Calculations on Ga on the Sn site in ordered Sn0.25Si0.25Ge0.5 (space group R3m) (1-in-7 replacement) with r²SCAN (remark: doubtful: it includes the strain energy of another functional's geometry) yield an energy of substitution of -0.24 eV.

Calculations on Sn substituting for In in InGaPAs (space group Pmm2) (under -1% of biaxial strain in the (001) plane ({001} on the underlying tetragonal axes), 1 in 8) with GGA-PBE (remark: doubtful) yield an energy of substitution of 0.99 eV.

With PBE+D3(BJ), we obtain for As on the Se site (next to 1 Sn and 2 Ti) in TiSnSe4 (space group P2/m) (1-in-16 replacement) an energy of substitution of 1.08 eV.

Calculations on Sr on the Y site (site 3 of 3) in Y3Sc4N7 (space group R3m) (1-in-9 replacement) with GGA-PBEsol (remark: doubtful: it relaxed to a cell whose proportions differ from the given one's by over 8%) yield an energy of substitution of 3.77 eV.

With PET-OMat-S (machine-learned potential), we obtain for C on the N site (next to 2 In and 4 Sc) in ordered Sc0.8In0.2N (space group C2/m) (1-in-15 replacement) an energy of substitution of 3.32 eV.

Calculations on Cu on the Al site (6-fold site) in Co2GaAl2 (space group P3m1) (1-in-12 replacement) with GGA-PBEsol yield an energy of substitution of 1.54 eV.

With GGA-PBEsol, we obtain for Sc on the Zr site (next to 2 C and 4 N) in Zr2CN (space group P4/mmm) (1-in-16 replacement) an energy of substitution of -0.09 eV.

With GGA-PBE, we obtain for N on the O site (3-fold site) in monoclinic HfO2 (space group P21/c) (1-in-16 replacement) an energy of substitution of 5.38 eV.